At the AM05 level, CsScGeBr6 (space group #149) (+4.5% shear strain between [11-20] and [0001]) shows a calculated min. direct gap of 2.755 eV.